PBEsol on HSE06 geometries gives Sr_Hf–Ta_Hf in polar orthorhombic HfO2 [Pca21] (charge 0, spin 1/2, about C1 symmetry, nucleus: O with 1 O at 2.08 Å, 2 Hf at 2.08 Å and 1 Sr at 2.32 Å, with the most spin) (remark: this charge is never the stable one; the electron may be partly the host's own) a Fermi contact hyperfine coupling a_iso of ¹⁷O of -35.3 MHz, a uniaxial hyperfine constant b of the oxygen-17 nucleus (A∥ = a + 2b) of -78.5 MHz, a ¹⁷O CQ of -7.55 MHz and a site spin magnetisation (Voronoi-cell integration) of 0.497 electrons.